DFT results

near-interfacial nitrogen vacancy in the SiO2/GaN(1-100) system, 3.3 Å into the GaN from interface 1, at a site bonded to 4 Ga by HSE06 (remark: one site in one model; a metastable level; this method missed its lab check) → thermodynamic transition level ε(+2/+1) relative to the valence band maximum of amorphous SiO2 1.43 eV, (+2/+1) charge transition level below the CBM of amorphous SiO2 6.04 eV
Si-site vacancy in the interface region of SiO2 on a 4H-SiC(1-100) substrate, 2.8 Å into the 4H-SiC from interface 1, at a site bonded to 4 C by HSE06 (remark: one site in one model; the defect moves or rebonds away from this site; this method missed its lab check) → thermodynamic transition level ε(+1/-1) relative to the valence band maximum of amorphous SiO2 4.15 eV, (+1/-1) charge transition level below the CBM of amorphous SiO2 3.32 eV